Calculated properties

Within HSE06 hybrid DFT, In2Ga3As4Sb in I-4m2 is found to have a calculated max. energy gap near E_F of 0.424 eV and a calculated gap between the highest occupied and lowest unoccupied levels of 0.424 eV. A neutral Al vacancy in NaTl2AlF6 in Fm-3m (40-atom cell) was studied in HSE06 hybrid DFT, where its calculated max. energy gap near E_F equals 2.127 eV, its calculated gap between the highest occupied and lowest unoccupied levels equals 1.567 eV and its total magnetization of the cell equals 1 Bohr magnetons. A neutral S vacancy (site 3 of 6) in CdZn7S6Te2 in P3m1 (48-atom cell) was studied in HSE06 hybrid DFT, where its calculated max. energy gap near E_F equals 1.308 eV and its calculated gap between the highest occupied and lowest unoccupied levels equals 1.308 eV. A tin substitutional on scandium in Ra2ScCuO4 in P4/mmm (1 in 4) was studied in HSE06 hybrid DFT, where its calculated max. energy gap near E_F equals 3.610 eV and its calculated gap between the highest occupied and lowest unoccupied levels equals 0.000 eV. An erbium substitutional on tungsten in 2H-WS2 (1 in 8) was studied in DSH (remark: doubtful: the k-points may have missed a band edge, or a crossing of bands), where its calculated max. energy gap near E_F equals 0.929 eV. Experimentally, undoped WS2 (P63/mmc) has a band gap of 1.4 eV (bulk, indirect). The neutral xenon interstitial in Mg2Al2Se3Te2 in P-3m1 (63-atom cell) was studied in vdW-DF2, where its calculated max. energy gap near E_F equals 1.918 eV and its calculated gap between the highest occupied and lowest unoccupied levels equals 1.918 eV. An indium substitutional on cadmium (site 2 of 5) in Cd5ZnS5Te in Cm (6.67% In) was studied in HSE06 hybrid DFT, where its calculated max. energy gap near E_F equals 1.185 eV and its calculated gap between the highest occupied and lowest unoccupied levels equals 0.000 eV. Within DD-RSH-CAM, CdGa4O7 in C2/c is found to have a calculated max. energy gap near E_F of 5.751 eV and a calculated gap between the highest occupied and lowest unoccupied levels of 5.751 eV.